Simulation summary

NiAl(110)/LaScO₃(010) (orthorhombic perovskite structure) interface
functional: r2SCAN+rVV10
remark: this method failed a lab check: a work of adhesion's change between two substrates
work of interfacial separation per unit area: 1.45 J m⁻²
adhesion energy Wad (capped at twice the metal's surface energy): 1.45 J m⁻²
angle of contact: 104 deg

4H SiC(0001)A/R3̄ MgPSe₃(0001) interface
functional: r2SCAN+rVV10
interface separation energy: 1.85 J m⁻²
shortest distance across the interface: 1.85 Å
interface dipole barrier: -0.63 eV

Pbcm CaNb₂O₄(100)/Amm2 BaTiO₃(010) interface
functional: r2SCAN+rVV10
interface separation energy: 0.79 J m⁻²
interface dipole barrier: -0.25 eV

I4/mcm Mo₅Si₃(100)/R3̄c IrF₃(101̄1) interface
functional: r2SCAN+rVV10
remark: this method failed a lab check: work of separation
interface separation energy: 3.28 J m⁻²

Pm3̄m LaPd₃(100)/Fm3̄m KBr(100) interface
functional: r2SCAN+rVV10
remark: this method failed a lab check: work of separation
interface separation energy: 0.46 J m⁻²

P-43m Cu3TaTe4(110) on Fd-3m ZnCr2O4(110)
functional: r2SCAN+rVV10
interface separation energy: 0.98 J m⁻²
interface dipole barrier: 0.65 eV

I4̄3d Bi₄Ge₃O₁₂(110)/F4̄3m CdSe(110) interface
functional: r2SCAN+rVV10
interface separation energy: 0.36 J m⁻²

P2₁2₁2₁ ZnO₂H₂(101)/Ia3̄ In₂O₃(100) interface
functional: r2SCAN+rVV10
interface separation energy: 1.14 J m⁻²
interface dipole barrier: -1.37 eV

Pm3̄m ScPd₃(110)/I4₁md NbP(001) interface
functional: r2SCAN+rVV10
remark: the work of separation and contact potential missed their lab checks
interface separation energy: 2.77 J m⁻²
work function difference (ScPd₃ minus NbP): -0.07 eV

P6̄m2 NbN(101̄0)/Ia3̄d Y₃Al₅O₁₂(110) interface
functional: r2SCAN+rVV10
remark: this method failed a lab check: work of separation
interface separation energy: 1.41 J m⁻²

Fd3̄m YIr₂(111)/P4₂/mnm MgF₂(101) interface
functional: r2SCAN+rVV10
remark: this method failed a lab check: work of separation
interface separation energy: 0.98 J m⁻²

I4/mmm Hf₃Te₂(001)/P4̄3m Cu₃VSe₄(100) interface
functional: r2SCAN+rVV10
remark: this method failed a lab check: work of separation
interface separation energy: 0.35 J m⁻²

Bi(0001)/K-terminated KMgF₃(001) (cubic perovskite structure) interface
functional: r2SCAN+rVV10
remark: this method failed a lab check: a work of adhesion's change between two substrates
work of interfacial separation per unit area: 0.17 J m⁻²
adhesion energy Wad (capped at twice the metal's surface energy): 0.17 J m⁻²

P4̄m2 InGaAs₂(100) [zincblende (110)]/I4̄3d Sc₄C₃(110) interface
functional: r2SCAN+rVV10
interface separation energy: 2.01 J m⁻²

Na(110) on TiO2(110) (rutile structure)
functional: r2SCAN+rVV10
remark: this method failed its lab check
work of interfacial separation per unit area: 1.43 J m⁻²
adhesion energy Wad (capped at twice the metal's surface energy): 0.53 J m⁻²
angle of contact: 0 deg

Cu(111)/HfC(110) (rock salt structure) interface
functional: r2SCAN+rVV10
work of interfacial separation per unit area: 3.34 J m⁻²
adhesion energy Wad (capped at twice the metal's surface energy): 3.34 J m⁻²
angle of contact: 37 deg